DFT results

Crystal & Space group & System & Functional & Result \\
\hline
trigonal LiNbO$_{3}$ & - & strained +3.6% in shear between [0001] and [1$\bar{1}$00] & PBEsol+DMFT & largest lasting moment of a d shell in the paramagnet 0.000 μB; largest instantaneous moment of a d shell 1.360 μB \\
LiCo6P4 & P-6m2 & - & PBEsol+DMFT & largest lasting moment of a d shell in the paramagnet 0.169 μB; largest instantaneous moment of a d shell 1.371 μB; mass enhancement of the quasiparticles 1.348 \\
ScTiP2 & R-3m & - & PBEsol+DMFT & largest lasting moment of a d shell in the paramagnet 0.180 μB; largest instantaneous moment of a d shell 1.574 μB; mass enhancement of the quasiparticles 1.151 \\
iron gallium silicide FeGa$_{2}$Si & P6$_{3}$/mmc & -3.6% biaxial strain parallel to (0001) & PBEsol+DMFT & largest lasting moment of a d shell in the paramagnet 0.151 μB; largest instantaneous moment of a d shell 1.614 μB; mass enhancement of the quasiparticles 1.175 \\
molybdenum germanide Mo$_{2}$Ge & I4/mmm & - & PBEsol+DMFT & largest lasting moment of a d shell in the paramagnet 0.123 μB; largest instantaneous moment of a d shell 1.756 μB; mass enhancement of the quasiparticles 1.111 \\
VW3CN3 & Pmm2 & - & PBEsol+DMFT & largest lasting moment of a d shell in the paramagnet 0.160 μB; largest instantaneous moment of a d shell 1.716 μB; mass enhancement of the quasiparticles 1.104 \\
L12 TiIr$_{3}$ & - & -1% biaxial strain parallel to (001) & PBEsol+DMFT & largest lasting moment of a d shell in the paramagnet 0.056 μB; largest instantaneous moment of a d shell 1.565 μB; mass enhancement of the quasiparticles 1.016 \\
intermetallic Co$_{10}$TiAl & Imm2 & - & PBEsol+DMFT & largest lasting moment of a d shell in the paramagnet 0.594 μB; largest instantaneous moment of a d shell 1.616 μB; mass enhancement of the quasiparticles 1.914 \\